Calculated properties

## Zr$_{6}$NbRh$_{2}$ (space group C2/m)
r2SCAN results
Re ε$_{r}$ at 633 nm wavelength: -4.5
imaginary permittivity ε″ at 633 nm: 25

## Ag$_{2}$Zn$_{9}$Ga (space group P4/mmm)
r2SCAN results
Re ε$_{r}$ at 633 nm wavelength: -32
imaginary permittivity ε″ at 633 nm: 11